First-principles data

- cubic diamond (carbon), O_C-Sn_C, charge +2, atom: O with 3 C at 1.61 to 1.63 Å and 1 Sn at 1.93 Å, part of the defect: r2SCAN ΔSCF (remark: such values missed their lab check; one k-point can split like atoms by about 0.3 eV) initial-state part of the O 1s shift (relative to interstitial O at charge 0) 6.01 eV
- (101)-oriented α-cristobalite SiO2 with a single-silanol surface concentration of 4.9 × 10¹⁴ cm⁻², surface O atom (bonded to Si, and to Sb of the adsorbate; 0.4 Å below the adsorbate-free surface's top heavy atom) beside the adsorbed product of the step O-Sb(NMe2)2* + H → O-Sb(NMe2)(NMeCH2)* + H2 (earlier: Sb(NMe2)3 binds at O-H and loses NMe2 as HNMe2), surface coverage 0.61 nm⁻²: r2SCAN ΔSCF on r2SCAN+rVV10 geometries (remark: its lab check passed, but had no case like this; the product may have lower forms) initial-state part of the O 1s shift (relative to the substrate's own line) -0.37 eV
- hydroxylated hexagonal La2O3(0001), with 10.0 OH per nm², surface O atom (bonded to H and 3 La, and to Hf of the adsorbate; donating an H bond to N; 0.2 Å below the adsorbate-free surface's top heavy atom) beside the adsorbed product of the step O-Hf(NEtMe)3* + H2O → O-Hf(NEtMe)2(OH)* + HNEtMe (earlier: Hf(NEtMe)4 binds at O-H and loses NEtMe as HNEtMe), coverage 0.83 per nm²: r2SCAN ΔSCF on r2SCAN+rVV10 geometries (remark: its lab check passed, but had no case like this; one of several forms of this termination; the surface is metastable, as it has a lower form; the substrate's O line converged slowly; the product may have lower forms) initial-state part of the O 1s shift (relative to the substrate's own line) 0.84 eV
- bare, unpassivated (-111) surface of the monoclinic polymorph of HfO2, O atom (bonded to H and O; donating an H bond to O) of intact adsorbed H2O2, surface coverage 0.76 nm⁻²: r2SCAN ΔSCF on r2SCAN+rVV10 geometries (remark: not checked against measurements; at best metastable, as a reacted form is lower) initial-state part of the O 1s shift (relative to O bonded to H and O in gaseous H2O2) -0.19 eV
- H–Ge(100)(2×1) with one Ge–H bond per dimer atom, O atom (in HO3Ru; bonded to Ru, and to Ge of the surface) of reacted RuO4 (split into GeHO3Ru (with GeH from the slab, on Ge) and O (on Ge)), surface coverage 0.78 nm⁻²: r2SCAN ΔSCF on r2SCAN+rVV10 geometries (remark: not checked against measurements; other products may be lower) initial-state part of the O 1s shift (relative to O bonded to Ru in gaseous RuO4) -2.88 eV
- o-Hf0.5Zr0.5O2(100) on a-SiO2, O atom (bonded to 1 Si at 1.63 Å, 1 Hf at 2.08 Å and 1 Zr at 2.34 Å; 3.2 Å from the defect's centre; at the interface) at an O vacancy with added F (charge 0; spin moment 1 μB; 0.7 Å into the orthorhombic Hf0.5Zr0.5O2 from the interface) in a stack: PBEsol ΔSCF on HSE06 geometries (remark: atoms' shifts narrowly missed their lab check; one small model of the interface; the alloy is an ordered stand-in) initial-state part of the O 1s shift (relative to the same atom without the defect) 0.18 eV, final-state (screening) part of the O 1s shift (relative to the same atom without the defect) -0.17 eV
- ZnO(0001) (wurtzite, hydroxylated, 5.6 bridging OH/nm²), O atom (bonded to H and O, and to Zn of the surface; donating an H bond to O; one of 2 alike) of intact adsorbed H2O2, surface coverage 0.92 nm⁻²: r2SCAN ΔSCF on r2SCAN+rVV10 geometries (remark: the slab has an unscreened polarization field; the slab's own field lowers the top's lines by roughly 0.2 eV against the substrate's; at best metastable, as a reacted form is lower; a bond of the surface opens) initial-state part of the O 1s shift (relative to the substrate's own line) 1.60 eV
- Al2O3 on InGaZn4O7 (both amorphous), O atom (bonded to 2 Al at 1.78 to 1.81 Å and 1 Zn at 2.20 Å; 4.1 Å from the defect's centre; 0.6 Å into the amorphous Al2O3 from the interface) at an O vacancy with 2 N in place of 2 O beside it (charge +3; spin moment 1 μB; 1.3 Å into the amorphous Al2O3 from the interface) in a stack: PBEsol ΔSCF on HSE06 geometries (remark: atoms' shifts narrowly missed their lab check; one small model of the interface; includes a wider rearrangement of the stack; atoms move off their sites) initial-state part of the O 1s shift (relative to the mean line inside the amorphous Al2O3 without the defect) 0.91 eV, final-state (screening) part of the O 1s shift (relative to the mean line inside the amorphous Al2O3 without the defect) -0.57 eV